Calculated properties

With r2SCAN+rVV10 + transition-state theory with a kT/h prefactor, we obtain for a Si dangling bond (backed by two Si and one Ge, a centre of the Pb family) near the interface of SiO2 on Si0.5Ge0.5(001) coherently strained to Si (0.9 Å into the Si0.5Ge0.5 from interface 1, total charge 0, reaction: Si• + H2 → Si-H + H) (remark: one path at one site in one model; the released atom ends up bonded, not free; the reactants have a lower arrangement; the same calculation in HSE06 missed its lab check) a log10 of the ZPE-corrected forward rate constant in s⁻¹ at 125 °C of 1.1 and a log10 of the ZPE-corrected forward rate constant in s⁻¹ at 400 °C of 6.1.
Calculations on H interstitial in low-density amorphous InGaZnO4 (5.53 g/cm³) (structure 8, 168 atoms per cell) with HSE06 hybrid DFT (remark: a learned potential made the glass; not checked against measurements; the RPA puts such levels lower in energy) yield a (+1/-1) transition level below the conduction band minimum (most stable site for each charge state, hydride only for charge -1) of -0.72 eV and an energy separation EC − ET for the +1/-1 transition between the lowest-energy sites of the two charge states of -0.34 eV.
Calculations on B on Si's site next to interstitial Cu in alpha-quartz SiO2 in P3221 (charge +1, spin 1/2, about C1 symmetry, nucleus: O with 1 B at 1.54 Å, 1 Si at 1.66 Å and 1 Cu at 2.00 Å, 2.0 Å from the atom with the most spin) with DD-PBE0 on HSE06 geometries yield a ¹⁷O isotropic hyperfine coupling constant of -47.7 MHz, an anisotropic ¹⁷O hyperfine coupling constant b (A∥ = a + 2b) of -9.21 MHz, a ¹⁷O CQ of 6.45 MHz and a Voronoi spin population of the atom of 0.046 electrons.
Calculations on Al–Gd co-doped polar o-phase Hf0.5Zr0.5O2 (Pca2_1) with Al on 6.25% and Gd on 6.25% of cation sites, compensated by vacancies on 3.12% of O sites (zero external stress, one Hf14Zr14Al2Gd2O62 SQS supercell, one domain, index 1 for the long axis and 3 for the polar axis, pointing along P relative to fluorite) with DFT-LDA (remark: not checked against measurements; uncertain, as one strain is very soft) yield a piezoelectric charge coefficient (d31) of 6.5 pm/V, a piezoelectric charge coefficient (d32) of -1.7 pm/V, a piezoelectric charge coefficient (d15) of -28.1 pm/V and a piezoelectric charge coefficient (d24) of 96.1 pm/V.
With transition-state theory on optB88-vdW//r2SCAN+rVV10, we obtain for the reaction Ru(EtCp)2 → C14H17Ru* + H* (by C-H scission; Ru(EtCp)2 = bis(ethylcyclopentadienyl)ruthenium) at a full inhibitor layer of acetylacetone (enol) (bound by Hacac → C5H7O2* + ½ H2; 2.5 per nm²), less one molecule per cell, on clean Ru(0001) surface (1.57 nm² supercell, gas pressure 10 Pa) (remark: not checked against measurements; with estimated vibrations) an activation energy for reaction out of the adsorbed state from the Arrhenius equation at 250 °C of 0.59 eV, a log10 of the rate constant from the adsorbed state in s⁻¹ at 250 °C of 7.1, a log10 of the reverse rate constant in s⁻¹ at 250 °C of 8.0 and a log10 of the reaction probability at 250 °C of -0.7.
With HSE06 hybrid DFT, we obtain for wurtzite GaN with Ca on 8.33% of the cation sites and Hf on 8.33% of the cation sites (stress-free, one quasi-random Ga40Ca4Hf4N48 cell, single domain) (remark: not checked against measurements) a piezoelectric coefficient e33 of 1.09 C/m2, a piezoelectric coefficient e31 of -0.44 C/m2, a piezoelectric coefficient e15 of -0.30 C/m2 and an e31,f of -0.83 C/m2.
With HSE06 on r2SCAN+rVV10 geometries, we obtain for Sc-doped wurtzite GaN with Sc on 50% of cation sites ((0001) film, εxx = εyy = -3%, single SQS cell (Ga24Sc24N48), lowest unconstrained switching pathway found, 48 f.u. switched) (remark: not checked against measurements) a polarization switching barrier of 73.5 meV per formula unit.
With scalar-relativistic MP2, we obtain for an isolated pair of neutral As and Ba atoms (lowest electronic state found, head-on collision, by centre-of-mass energy) (remark: not checked against measurements) a r_min at 1 eV of 2.151 Å, a r_min at 3 eV of 2.017 Å, a r_min at 100 eV of 1.203 Å and a r_min at 300 eV of 0.926 Å.
With r2SCAN meta-GGA, we obtain for O at the Σ13 (320)[001] symmetric tilt grain boundary in fcc Cu (one solute atom per 0.69 nm²) (remark: only its sign was checked against measurements) a ΔW_sep per solute atom (Rice-Wang), as-cleaved solute site, negative for embrittlement of -0.60 eV and a solute-induced change in work of separation, without solute migration to a more stable surface site of -0.14 J/m2.
With r2SCAN meta-GGA, we obtain for an O atom (of a hydroxyl; neighbours Ga at 1.84 Å (which has 4 O), Ga at 1.89 Å (5 O); H at 1.044 Å; 1.04 Å from the defect) at interstitial H (charge +1; as a hydroxyl; nearest metals Ga at 2.3 Å, Ga at 2.4 Å, Zn at 2.4 Å, Ga at 2.7 Å and Ga at 2.8 Å) in Ga-Zn-O in the amorphous phase (Ga:Zn at. ratio 5:1) (remark: such values missed their lab check; a learned potential made the glass) a ¹⁷O QCC (C_Q) of 4.22 MHz and an EFG asymmetry parameter η of 0.36.
With B2GP-PLYP-D3(BJ)//ωB97X-D3(BJ), we obtain for the gas-phase dissociation SeHCl → SeH + Cl (remark: not checked against measurements) a BDE at 0 K of 2.41 eV.
Calculations on an arsenic substitutional on nitrogen (As(N)) in AlN (aluminum nitride) (net charge: +2, number of unpaired electrons: 2) with r2SCAN meta-GGA (remark: rough, as its electronic state depends on the k-points) yield a d(As–Al) to the closest Al atom of 2.30 Å, a spring constant for stretching between arsenic and the closest aluminum atom of 9.5 eV/Å², a distance between As and its 2nd closest neighboring Al atom of 2.32 Å, a k_stretch(As–Al) for the 2nd closest Al atom to As of 8.1 eV/Å², an interatomic distance r(As–Al) to the 3rd closest Al atom of 2.38 Å and an As–Al bond-stretching force constant k (3rd closest Al atom) of 7.0 eV/Å².